Computed values

Calculations on fergusonite LuNbO4 [C2/c] with RS-DDH yield a calculated energy gap of 5.72 eV.

Calculations on MoRh2 [Cmcm] (on the lattice of MoPd2) with WC yield a calculated energy gap of 0.00 eV. In experiments on unstrained MoRh2 (ε, hexagonal, P63/mmc), the band gap is 0 eV (a metal, no gap).

With r2SCAN+D3(BJ), we obtain for KHBr2 [No. 140] a calculated energy gap of 5.31 eV.

Calculations on RbO2Cl [Cmcm] (+1.8% shear strain between [001] and [100]) with r2SCAN+D4 yield a calculated energy gap of 2.85 eV.

With DD-RSH-CAM, we obtain for rhombohedral tungsten disulfide (shear strain of +4.5% between the [11-20] and [0001] directions) a calculated energy gap of 1.77 eV. In the lab, unstrained WS2 (3R, R3m) shows an optical gap of 2.07 eV.

Calculations on La2CdO2 [No. 69] with DFT-HSE06 yield a calculated energy gap of 0.00 eV.

With DFT-HSE06, we obtain for SrCaS6 [P-4] a calculated energy gap of 2.58 eV.

Calculations on Cu2NiSiO4 [No. 10] with DFT-HSE06 yield a calculated energy gap of 3.00 eV.

With DFT-HSE06, we obtain for Pb3SeTe2 [No. 71] (+1% biaxial strain parallel to (001)) a calculated energy gap of 0.93 eV.

Calculations on zinc telluride (ZnTe) [No. 156] with GW (G0W0@PBE) yield a calculated energy gap of 2.35 eV. Experimentally, ZnTe (F-43m) has a band gap of 2.26 eV (bulk).

With DFT-HSE06, we obtain for ordered RbLiCdSe1.5S0.5 [No. 5] a calculated energy gap of 2.57 eV.

With HISS, we obtain for Ga3Sn [No. 221] a calculated energy gap of 0.00 eV.

With HSE12, we obtain for MgScZr [No. 156] a calculated energy gap of 0.00 eV.

With DFT (LDA), we obtain for In2Al2SbAs3 [P-4m2] (+1.5% uniaxial strain along [001], other dimensions held) a calculated energy gap of 0.24 eV.

Calculations on K2SnHfSe4 [P2/m] (+2.25% shear strain between [100] and [010]) with DFT-HSE06 yield a calculated energy gap of 0.61 eV.

Calculations on MgCd5Se4Te2 [P3m1] with PBEsol+D3 yield a calculated energy gap of 0.35 eV.

Calculations on ordered CdS0.2Se0.6Te0.2 [No. 44] with DFT-HSE06 yield a calculated energy gap of 1.36 eV.

Calculations on Cs2SiCl5Br [I4mm] (on the lattice of Cs2GeCl5Br) with DFT-HSE06 yield a calculated energy gap of 4.16 eV.

With DFT-r2SCAN, we obtain for ordered Mg0.4Zn0.6S0.6Te0.4 [No. 160] (-1% [1-100] uniaxial strain) a calculated energy gap of 1.07 eV.

With LDA+SOC, we obtain for RuCu2Ti [F-43m] a calculated energy gap of 0.00 eV.

With DFT-r2SCAN, we obtain for LiBaBi [No. 187] a calculated energy gap of 0.78 eV.

Calculations on Pt4P3N5 [No. 146] with HISS yield a calculated energy gap of 1.59 eV.

With DFT-HSE06, we obtain for ordered In0.75Al0.25P0.5As0.5 [No. 35] a calculated energy gap of 1.42 eV.

Calculations on AuNCO [No. 63] (using the AgNCO cell parameters) with evGW0@PBEsol yield a calculated energy gap of 1.82 eV.